First-principles data

Within r2SCAN meta-GGA, GaHfO₃ (space group P2₁/c) (without spin polarization) is found to have a mass density of 7.98 g/cm³ and a cohesive energy (E_coh) of 6.51 eV atom⁻¹.
Sr₄AlTaO₈ (space group Cmmm) was studied in r2SCAN meta-GGA, where its mass density equals 6.02 g/cm³, its energy relative to the most stable decomposition products equals -6 meV per atom and its cohesive energy (E_coh) equals 6.23 eV atom⁻¹.
Within r2SCAN meta-GGA, Ta₅Ni₂C₅ (space group I4/mmm) is found to have a formation energy per atom of -0.54 eV atom⁻¹.
MgRu (space group P6₃/mmc) was studied in r2SCAN meta-GGA, where its formation energy per atom equals 0.17 eV atom⁻¹.
Within r2SCAN meta-GGA, Fe₃Co₂Be (space group P4/mmm) is found to have a largest local moment of 3.07 μB, a J_s of 2.15 T, a modulus of the electron spin polarization P(E_F) of 36 % and a min(E_non-FM) − E_FM of 35 meV per magnetic atom.
Within r2SCAN meta-GGA, V3CS2 (space group P63/mmc) is found to have a mass density of 5.16 g/cm³, an energy relative to the most stable decomposition products of 172 meV per atom, a cohesive energy (E_coh) of 5.50 eV atom⁻¹ and a Fermi-level density of states of 0.48 per eV per atom.
Within r2SCAN meta-GGA, Cu₉Ge (space group P1) is found to have a mass density of 9.08 g/cm³, an energy relative to the most stable decomposition products of 9 meV per atom, a cohesive energy (E_coh) of 3.88 eV atom⁻¹ and a Fermi-level density of states of 0.29 per eV per atom.
Within r2SCAN meta-GGA, Mn₂NiAs₂ (space group P4̄m2) is found to have a formation energy per atom of -0.41 eV atom⁻¹.